Calculated properties

PbSi4C3Ge2 in Cm was studied in HSE12 (remark: doubtful), where its computed lowest direct bandgap equals 0.619 eV.
Ni3AgAu2In6 in R-3 (under biaxial strain of +1.5% in the (0001) plane) was studied in PET-MAD-S 1.6 (machine-learned potential) (remark: without LO-TO splitting), where its highest Γ-point phonon frequency equals 221 cm-1.